{"formula": "orthorhombic ScLaO3", "sg": "Pnma", "xc": "r2SCAN+U", "enthalpy of formation [eV atom⁻¹]": -3.92}
{"formula": "La6CNI3", "sg": "C2", "xc": "r2SCAN+rVV10", "enthalpy of formation [eV atom⁻¹]": -1.10}